[harmonic transition-state theory on rev-vdW-DF2] MoO₂Br₂* → MoO₂Br* + Br* on Mo(110) precovered with 10.7 CO/nm², A = 1.12 nm² (remark: this method missed its lab check on clean surfaces' barriers; the saddle has no imaginary mode on a rigid slab; any barrier to entering the layer is left out; may be too fast, as any rise to the separated fragments isn't counted): log10 of the unblocked reaction probability per gas-surface encounter at 300 °C (no blocking by the layer) = -0.3
[harmonic transition-state theory on optB88-vdW//rev-vdW-DF2] SiHCl₃(ads) → SiCl₃(ads) + H(ads) on Si-terminated TaSi₂(101̄2), CH₃O-precovered at 7.9 nm⁻², A = 1.53 nm² (remark: the same calculation in rev-vdW-DF2 missed its lab check on clean surfaces' barriers; the layer has a lower arrangement that the search missed; the surface itself rearranges; counts from the reactant's rearranged layer; the search may have missed a lower arrangement of the layer; may include a further rebuilding of the surface; the barrier may be too low, as DFT didn't follow the whole path; may be too fast, as any rise to the separated fragments isn't counted): log10 of the unblocked reaction probability per gas-surface encounter at 300 °C (no blocking by the layer) = -1.7
[harmonic transition-state theory on r²SCAN+rVV10//rev-vdW-DF2] dissociation of adsorbed HCHO into adsorbed CH₂ and O on the Rh(111) surface precovered with 1.9 MeCp ligands per nm², A = 1.57 nm² (remark: the same calculation in rev-vdW-DF2 missed its lab check on clean surfaces' barriers; any barrier to entering the layer is left out; the slab's lower magnetic state isn't used): log10 of the unblocked reaction probability per gas-surface encounter at 300 °C (no blocking by the layer) = -2.2
[harmonic transition-state theory on optB88-vdW//rev-vdW-DF2] Ni(iPr-amd)2* → Ni(CH₃CH(CH₂)NC(CH₃)NCH(CH₃)CH₃)(iPr-amd)* + H* on the mixed Al/Ni-terminated NiAl(110) surface bearing 3.0 C₂H₅ per nm², 1.64 nm² cell, iPr-amd: N,N'-diisopropylacetamidinate (remark: the same calculation in rev-vdW-DF2 missed its lab check on clean surfaces' barriers; the surface itself rearranges; any barrier to entering the layer is left out; may be too fast, as any rise to the separated fragments isn't counted): log10 of the unblocked reaction probability per gas-surface encounter at 300 °C (no blocking by the layer) = -7.0
[harmonic transition-state theory on RPBE//rev-vdW-DF2] CH₃CH₂OH* → CH₃CH₂O* + H* on Ru(0001) precovered with 2.0 CH₂CHCHCH₂/nm², A = 1.02 nm² (remark: any barrier to entering the layer is left out): log10 of the unblocked reaction probability per gas-surface encounter at 300 °C (no blocking by the layer) = -10.1
[harmonic transition-state theory on r²SCAN+rVV10//rev-vdW-DF2] reaction Sc(acac)3* → Sc(CH3C(O)CHC(CH2)O)(acac)2* + H* on Al/Sc-terminated Al3Sc(111) precovered with 3.4 C2H5 per nm², 2.03 nm² cell, acac: acetylacetonate (remark: the same calculation in rev-vdW-DF2 missed its lab check on clean surfaces' barriers; any barrier to entering the layer is left out; may be too fast, as any rise to the separated fragments isn't counted): log10 of the unblocked reaction probability per gas-surface encounter at 300 °C (no blocking by the layer) = -4.9
[harmonic transition-state theory on r²SCAN+rVV10//rev-vdW-DF2] reaction Ni(tmeda)Cl2* → Ni(CH3N(CH2)CH2CH2N(CH3)CH3)Cl2* + H* on Ni/Si-terminated NiSi(111) precovered with 7.8 Ni per nm², 1.54 nm² cell, tmeda: tetramethylethylenediamine (remark: the same calculation in rev-vdW-DF2 missed its lab check on clean surfaces' barriers; may be too fast, as any rise to the separated fragments isn't counted; may be bound too weakly, as this method favours another spin): log10 of the reactive sticking coefficient at 300 °C = 0.0
[harmonic transition-state theory on RPBE//rev-vdW-DF2] reaction Cu(dmap)2* → Cu(dmap)* + dmap* on Al-terminated θ-CuAl2(001) precovered with 21.9 Cu per nm², 1.83 nm² cell, dmap: 1-dimethylamino-2-propoxide (remark: the layer has a lower arrangement that the search missed; the saddle has no imaginary mode on a rigid slab; the layer rearranges into a lower form than its reference; the layer is metastable; may be too fast, as any rise to the separated fragments isn't counted): log10 of the reactive sticking coefficient at 300 °C = 0.0